Simulation summary

Crystal, Space group, Theory, Remark, Magnetization M [μB/atom]
ScMoB4, Immm, GGA-PBEsol, -, 0.00
YRh₃B₂, #191, r²SCAN, -, 0.00
Ti3WC4, R-3m, r²SCAN+rVV10, -, 0.00
zirconium monotelluride, #187, r²SCAN, -, 0.00
Hg₃Cd₈RuSe₁₂, #1, r²SCAN+rVV10, -, 0.00
Sr₄Mg₄Co₃Sn(PO₄)₈, #1, r²SCANh, the magnetic order is undecided, 0.06
AgInTeSe, #24, r²SCAN, -, 0.00
LiGdCu₄, #216, r²SCAN, -, 0.00
SrPd2Zn3, Cmcm, r²SCAN, -, 0.00
BiSbTe, Pnma, r²SCAN+rVV10, -, 0.00
ilmenite-type silver antimonate, -, optB86b-vdW, -, 0.00
HgZn₃Se₄, #215, LDA, -, 0.00
PrPt3P, P4/nmm, r²SCAN, 4f moments left out, 0.00
Li₆CdBi₅, #10, r²SCAN+rVV10, -, 0.00
Ca₄AsCl₅, #12, r²SCAN, -, 0.00
Li24CrNb7O28, P1, r²SCAN, the magnetic order is undecided, 0.05
ScTi₂PtN, #63, r²SCAN, -, 0.00
FeCo₄Ga, #156, r²SCAN, -, 1.64
Zn5Te4Se, Imm2, r²SCAN+rVV10, -, 0.00
CaZrGeO₅, #2, r²SCAN, -, 0.00
Ca₃GeN₃, #148, HSE, -, 0.00
Sc₄V₂₃NiGe₂₄, #5, r²SCAN, -, 0.00
ilmenite sodium niobate, -, LDA, -, 0.00
Ac₂ZnIn, #225, r²SCAN, the magnetic order is undecided, 0.11
RbAuO₂, #63, r²SCAN, -, 0.00
BaY₂Te₄, #62, r²SCAN+rVV10, -, 0.00
CoSbSe, #198, r²SCAN+rVV10, -, 0.00
HgTi(BO₃)₂, #148, r²SCAN, -, 0.00
InMoO₄, #13, r²SCAN+rVV10, -, 0.00
Ba₂Zn₂(PO₄)₂(TeO₃), #14, r²SCAN, -, 0.00
La2Bi4O9, C2, r²SCAN, -, 0.00
CoIrBe₂, #225, r²SCAN, -, 0.00